r²SCAN gives the triclinic CuPO3F (010) surface [P-1] (terminated by a half layer of O over CuO, F, P, O, a half layer of O and F) a specific surface energy of 0.3 J m⁻².
r²SCAN gives the tetragonal Y3Ag2Au (103) surface [P4/mmm] (terminated by Y3Ag2Au over Y3Ag2Au) a specific surface energy of 1.1 J m⁻².
r²SCAN+rVV10 gives the (110) surface of In2GeSe4 [C2/m] (ending in half a plane of Ge over Se) a specific surface energy of 0.4 J m⁻².
r²SCAN predicts that the inverse perovskite Sc3InN (110) surface (terminated by a half layer of Sc over ScInN) has a specific surface energy of 1.9 J m⁻².
r²SCAN+rVV10 predicts that the (010) surface of In2Te3 [Imm2] (ending in In over Te) has a specific surface energy of 0.5 J m⁻².
r²SCAN predicts that the tetragonal NdRh2P2 (101) surface [P4/nmm] (terminated by P over Rh) has a specific surface energy of 1.2 J m⁻².
r²SCAN predicts that the hexagonal ZrRuSi (10-10) surface [P-62m] (terminated by Zr over Si) has a specific surface energy of 2.6 J m⁻².
r²SCAN+rVV10 predicts that the triclinic C12H12CdI2N6 (010) surface [P-1] (terminated by H over C and NH2) has a specific surface energy of 0.1 J m⁻².
r²SCAN predicts that the hexagonal Y5In3 (10-11) surface [P63/mcm] (terminated by Y over In) has a specific surface energy of 1.1 J m⁻².
r²SCAN gives the hexagonal LaSiO3F (10-10) surface [P-62c] (terminated by 2 O over 2 La) a specific surface energy of 1.0 J m⁻².
r²SCAN gives the hexagonal SrPt5 (10-10) surface [P6/mmm] (terminated by a half layer of SrPt over Pt) a specific surface energy of 1.7 J m⁻².
r²SCAN predicts that the tetragonal La5Ru2Sn (110) surface [I4/mcm] (terminated by a half layer of La4Ru2 over Ru) has a specific surface energy of 0.9 J m⁻².
r²SCAN+rVV10 predicts that the orthorhombic Ca2SiSe4 (100) surface [Pnma] (terminated by Ca over 2 Se) has a specific surface energy of 0.6 J m⁻².
r²SCAN predicts that the (100) surface of Sc4Mg3Hf [P4/mmm] (ending in half a plane of Sc over Mg3Hf) has a specific surface energy of 1.4 J m⁻².